formula & case & functional & shortest adsorbate–surface Ga–Cu distance [angstrom] & shortest adsorbate–surface O–Cu distance [angstrom] & largest change in Ga-O bond length on adsorption [angstrom] & largest change in Ga-C bond length on adsorption [angstrom] & largest change in C-O bond length on adsorption [angstrom] \\
\hline
GaMe2(OiPr) adsorbed on bare Cu(111) & coverage 0.67 per nm², intact & r2SCAN+rVV10 & 2.61 & 1.96 & 0.162 & 0.038 & 0.010 \\